DFT results

Hf6CN (P-31c), (10-11) surface
functional: r²SCAN
surface formation energy: 2.30 J/m²

spinel MgRh2O4(3 3 1) surface
functional: r2SCAN+rVV10
surface formation energy: 2.27 J/m²